LaMo6Te8 (space group #148) by r2SCAN+rVV10 -> formation energy -0.51 eV atom⁻¹